Computed values

crystal & space group & case & functional & remark & ΔE_sub [eV] \\
\hline
Zr2PtPdAl2 & P-6m2 & Cu substituting for Pd, 1 in 6 & r2SCAN+SOC & doubtful & 1.0 \\
Sr₄IrO₆ & R3̄c & Ir-site Ni (Ni_Ir), site fraction 1/4 & r2SCAN & - & 0.1 \\
Hf2TiGeO8 & Cmmm & In substituting for Ge, 1 in 4 & HSE06 & doubtful: it includes the strain energy of another functional's geometry & 2.5 \\
PtPdTe₂Se₂ & P2₁/c & Se-site P (P_Se), site fraction 1/8 & PET-OMat-S (machine-learned potential) & doubtful: it includes the strain energy of another functional's geometry & 0.0 \\
wurtzite MgTe & P63mc & Nb substituting for Mg, 1 in 24 & MACE-MPA-0+D3(BJ) (machine-learned potential) & - & 3.8 \\
Cu₂Sn & P4/nmm & Sn-site Ge (Ge_Sn), site fraction 1/8 & PET-OMat-S (machine-learned potential) & - & 0.3 \\
chalcopyrite ZnSnAs₂ & I4̄2d & Zn-site In (In_Zn), site fraction 1/8 & HSE06 & doubtful: it includes the strain energy of another functional's geometry & 1.0 \\
LiLa2FeO6 & R-3 & V substituting for Fe, 1 in 4 & r2SCAN & not the ground state; doubtful & -4.2 \\
BeP₂ & C2/c & Be-site Cl (Cl_Be) (site 2 of 2), site fraction 1/8 & LDA & doubtful: it includes the strain energy of another functional's geometry & 2.5 \\
Fe₃Pt₂Ni₃ & P4mm & Fe-site Ga (Ga_Fe) (next to 6 Fe, 2 Ni and 4 Pt), site fraction 1/12 & PBEsol & - & -0.8 \\
YGeS & I4/mmm & Ge-site Bi (Bi_Ge), site fraction 1/10 & r2SCAN & doubtful & -0.2 \\
monoclinic Ga₂S₃ & - & S-site Te (Te_S) (site 2 of 3), site fraction 1/18 & PET-OMat-S (machine-learned potential) & - & 0.9 \\